Simulation summary

Crystal & Symmetry & System & Functional & Ionization energy [eV] \\
\hline
La2AlRhO6 & P21/c & (11-2) surface & r2SCAN meta-GGA & 5.18 \\
RbAlGeO4 & P31c & (10-10) surface & r2SCAN meta-GGA & 4.48 \\
(110)-oriented Zn2BeS3 surface & Cmc2_1, No. 36 & - & r²SCAN+rVV10 & 6.65 \\
InCl & I-42m & (001) surface & r²SCAN+rVV10 & 5.17 \\
(001)-oriented GeMoO5 surface & P4/n, No. 85 & - & r²SCAN+U+rVV10 & 8.92 \\
(100)-oriented BaCa4Cu2N4 surface & P4/ncc, No. 130 & - & r2SCAN meta-GGA & 1.84 \\
(101)-oriented copper niobate surface & C2/c, No. 15 & - & r2SCAN meta-GGA & 7.97 \\
(11-20)-oriented KNbO2 surface & R3m, No. 160 & - & r2SCAN meta-GGA & 1.45 \\
(110)-oriented Tl2Si2O7 surface & C2/m, No. 12 & - & r2SCAN meta-GGA & 7.41 \\
(0001)-oriented HgCd2F6 surface & P3_112, No. 151 & - & r²SCAN+rVV10 & 8.29 \\
(100)-oriented aluminum arsenate surface & I4_1md, No. 109 & - & r²SCAN+rVV10 & 8.14 \\
AlVSiO5 & Pnma & (010) surface & r2SCAN meta-GGA & 6.49 \\
(100)-oriented BiScO4 surface & I4_1/a, No. 88 & - & r2SCAN meta-GGA & 8.01 \\
(211)-oriented PbAu2O4 surface & I4_1/a, No. 88 & - & r2SCAN meta-GGA & 5.76 \\
(11-20)-oriented Rb3LaIrO6 surface & R-3c, No. 167 & - & r2SCAN meta-GGA & 3.36 \\
(012)-oriented Ba2V2Te2O11 surface & P2_1/m, No. 11 & - & r2SCAN meta-GGA & 6.97 \\